DFT results

## gaseous Te(OH)(OtBu)⁻, doublet, anion of: (tert-butoxo)(hydroxo)tellurium
ωB97X-D3(BJ) results
minimum Te–O distance between central atom and ligand: 2.137 Å
center-to-ligand d_max(Te–O): 2.170 Å
O–Te–O valence angle: 170 °